We ran PET-MAD-S 1.6 (machine-learned potential) on a neutral C interstitial in Cu2Al3 (P-3m1) (30-atom cell, Al-rich) and found that its formation energy is 2.23 eV.
When In on the B site (In_B) (site 1 of 3) in monoclinic B₃Al₄NAs₆ (No. 8) (1 of 9 replaced) is calculated with PET-OMAD-S (machine-learned potential), the substitution energy is -0.60 eV.
We ran rVV10 on a neutral S monovacancy (V_S) in trigonal In₃GaSe₃S (No. 156) (32-site supercell, all Δμ = 0 relative to the elemental phases) and found that its formation energy is 2.47 eV.
We ran PBE on PdAgCu2 (P4/mmm) and found that its density of states within about 0.4 eV of the Fermi level is 0.304 states/eV per atom.
When a (001)-oriented face-centered cubic copper surface (film thickness 7.3 Å) is calculated with r2SCAN, the surface energy is 1.71 J/m². As measured, Cu (Fm-3m) has a mean surface energy of 1.725 J/m².
When a (112̄0)-cut slab of Ag (silver) (film thickness ~7 Å) is calculated with PBE, the work function is 4.28 eV.
When monoclinic IrCoGeSi (No. 4) is calculated with MACE-MPA-0 (machine-learned potential), the shear modulus (Hill average) is 78.67 GPa, the Young's modulus (Hill average) is 210.5 GPa, the Poisson's ratio (Hill average) is 0.338, the longitudinal speed of sound in a polycrystal is 5.320 km/s, the transverse speed of sound in a polycrystal is 2.632 km/s and the elastic Debye temperature is 375.4 K.
When a (110)-oriented cubic PtInGa surface (No. 216) (film thickness 10.9 Å) is calculated with PBEsol, the work function is 4.46 eV.
We ran PET-OMAD-S (machine-learned potential) on a two-dimensional (2D) nanosheet of trigonal Hf₃ZrS₈ (No. 164) (1L) (remark: doubtful: it includes the strain energy of another functional's geometry) and found that its formation energy is -1.59 eV per atom.
When a sheet of W2Se3Te (P21/m) (2 layers) is calculated with PBE+D3(BJ), the cleavage energy is 0.61 J/m².
We ran r²SCAN+D3(BJ) on a two-dimensional (2D) nanosheet of monoclinic HfTiS₄ (No. 10) (1L) (remark: doubtful) and found that its mean electron effective mass is 0.46 electron masses.
When the (101̄0) surface plane of zincite (zinc oxide) (film thickness 8.4 Å) is calculated with PBE+D3(BJ), the electron affinity is 4.71 eV. Measurements on it find an electron affinity of 4.6 eV (single crystal, (10-10) face, sputtered and annealed, extrapolated to time zero after annealing, ARUPS).
We ran PW91 on the (110) surface of VCo2Sn (Fm-3m) (4.3 Å film) and found that its density of states within about 0.2 eV of the Fermi level is 1.356 states/eV per atom, its spin polarisation near the Fermi level is -0.26 % and its largest spin moment on one atom is 0.161 μB.
We ran LDA on a (010)-oriented orthorhombic CrFeTe₂ surface (No. 44) (film thickness 11.4 Å) and found that its work function is 4.82 eV.
When a (100)-oriented tetragonal CoPdGe surface (No. 129) (film thickness 8.9 Å) is calculated with PBEsol, the work function is 4.72 eV.
We ran revPBE+D3(BJ) on the (11-20) surface of In2Al3P3As2 (R3m) (8.1 Å film) (remark: doubtful: it includes the strain energy of another functional's geometry) and found that its surface energy is 1.02 J/m².